Computed values

Compound	Space group	System	expt.	Method	Remark	Result
C2 Cu1 N3	Cmcm, #63	uniaxial strain ∥ [001]: +2%	-	r2SCAN+D3(BJ)	-	strain energy 1.026 meV per atom; uniaxial normal stress (compression negative) 1.650 GPa
Cu4 Sn2 Sr1	I4/mcm, #140	+1.2% isotropic strain within the (001) plane	-	r²SCAN	-	volume per atom 18.8 Å³ per atom
Cr2 Pt1 Rh5	I4/mmm, #139	-	-	GGA-PBEsol	-	net magnetization 0.35 μ_B/atom
Ge1 Mn1 Pt1	P6₃/mmc, #194	-	-	r²SCAN	-	formation energy per atom -0.45 eV atom⁻¹
HfV2WO10	P4	at 10 GPa	-	PBE0	-	calculated VBM–CBM gap 3.19 eV
Al3 Eu1 Mg1	I4̄m2, #119	-	-	HISS	-	transverse acoustic velocity v_T in polycrystalline form 3.404 km s⁻¹; θ_D^el 393.0 K
ordered CuI₀.₇₅Cl₀.₂₅	P4̄3m, #215	-1% isotropic strain within the (001) plane	-	B3PW91	doubtful: differences from other cells or methods may come from unequal k-meshes, smearings or other settings	calculated minimum direct energy gap 2.604 eV
Al1 Lu3 Ru2	P4/mmm, #123	-	-	r²SCAN	-	formation energy per atom -0.52 eV atom⁻¹
Bi1 Fe1 O6 Tl2	R3, #146	-	-	GGA-PBEsol	not the ground state	net magnetization 0.50 μ_B/atom
Ag1 Ba1 In6	P4/mmm, #123	-	-	GGA-PBEsol	-	formation energy per atom -0.27 eV atom⁻¹
Ag2FeSnS4	Fmm2	+2% biaxial strain in the (001) plane	unstrained Ag2FeSnS4 (hocartite, I-42m): density = 4.77 g/cm³ (calculated for ideal formula, X-ray cell)	GGA-PBEsol	-	lattice parameter along the a axis 7.914 angstrom; b-axis length 7.915 angstrom; length of lattice vector c 11.27 angstrom; mass density 4.879 g cm⁻³; ⟨d_NN⟩ 2.346 angstrom; shortest Fe–neighbor distance in the first coordination shell 2.260 angstrom
Mo1 N1 Zr2	Immm, #71	-	-	MACE-MPA-0 (machine-learned potential)	-	bulk modulus K 168 GPa
Ag1 F6 Rb1	R3̄, #148	-	-	PET-MAD-S 1.6+D3(BJ) (machine-learned potential)	-	elastic tensor component C44 4.52 GPa; polycrystalline Poisson's ratio ν (Hill average) 0.329; longitudinal wave velocity of the polycrystalline aggregate 2.926 km s⁻¹; transverse acoustic velocity v_T in polycrystalline form 1.476 km s⁻¹; θ_D^el 199.3 K
Ag3 C6 Cd1 K1 N6	P312, #149	-	-	DFT-LDA	doubtful: it includes the strain energy of another functional's geometry	formation energy per atom 0.31 eV atom⁻¹
Au1 Y8	P6̄2m, #189	-	-	MGGAC	-	DOS near E_F (about ±0.2 eV) 0.848 states/eV per atom
La5ZnPb3	P63/mcm	+0.8% biaxial strain in the (0001) plane	-	r2SCAN+rVV10	-	DOS near E_F (about ±0.4 eV) 1.015 states/eV per atom; strain energy 1.485 meV per atom; mean in-plane stress σ_∥ (positive = tensile) 0.919 GPa
ordered Mo₀.₇₅W₀.₂₅O₃	Cm, #8	+3% isotropic strain within the (001) plane	-	HSEsol	-	calculated minimum direct energy gap 3.382 eV
Au3Sn4	R-3m	-	-	GGA-PBEsol	-	DOS near E_F (about ±0.2 eV) 0.425 states/eV per atom
Bi1 Ce1 O2 Te1	P2₁/m, #11	-	-	optPBE-vdW	-	net magnetization 0.19 μ_B/atom
B1 Ba1 N3 Sr2	P4/mmm, #123	-	-	r²SCAN	doubtful	reciprocal of the direction-averaged inverse hole effective mass 0.767 mₑ
Al1 Au1 W2	I4/mmm, #139	-	-	MACE-MPA-0 (machine-learned potential)	-	volume per atom 15.8 Å³ per atom
fcc Ir	-	+3% biaxial strain parallel to (110), zero out-of-plane strain	-	MS2	-	DOS near E_F (about ±0.2 eV) 0.978 states/eV per atom; mean carrier speed at the Fermi energy 7.374 10⁵ m/s; strain energy 69.21 meV per atom; mean in-plane stress σ_∥ (positive = tensile) 24.59 GPa
Fe1 Mo1 O4	Cmcm, #63	-	-	GGA-PBEsol	-	DOS near E_F (about ±0.4 eV) 0.447 states/eV per atom; spin polarization around the Fermi energy -99.90 %; largest on-site spin moment 3.310 Bohr magnetons
Al3 Ni3 Ru1 Ti1	Amm2, #38	uniaxial strain ∥ [100]: +0.8%	-	SevenNet-l3i5 (machine-learned potential)	-	strain energy 0.282 meV per atom; uniaxial normal stress (compression negative) 0.945 GPa
Ge1 Mg2 Ru4 Zr1	P4/mmm, #123	-	-	r²SCAN	-	mass density 8.548 g cm⁻³; ⟨d_NN⟩ 2.661 angstrom; lattice parameter along the a axis 4.381 angstrom; length of lattice vector c 6.242 angstrom; Ru-site bond length averaged over the 14 nearest neighbours 2.869 angstrom
Ba1 O5 Rh1 Sr2	Immm, #71	-	-	r²SCAN	-	volume per atom 15.1 Å³ per atom
C1 In5 N4	I4/m, #87	-	-	GAM	-	DOS near E_F (about ±0.2 eV) 0.510 states/eV per atom
TlSe-type InGaSe2	I4/mcm	started as I4cm	-	DFT-LDA	-	DOS near E_F (about ±0.4 eV) 0.159 states/eV per atom
Ag2 Ba1 Ca1 F2 Te2	P4mm, #99	in the unit cell of BaSrAg₂Te₂F₂	-	HSE	-	calculated VBM–CBM gap 2.05 eV
As1 F3 Ge3 O4	P1, #1	-	-	GW (G₀W₀@HSE06)	-	calculated VBM–CBM gap 6.61 eV
S8 V5	C2/m, #12	+1.5% biaxial strain parallel to (100), zero out-of-plane strain	-	r²SCAN	-	net magnetization 0.69 μ_B/atom
TiSi2-type TiGe₂	-	+0.5% isotropic strain within the (010) plane	unstrained TiGe2 (Fddd): band gap = 0 eV (metallic, no gap)	GGA-PBEsol	-	calculated VBM–CBM gap 0.00 eV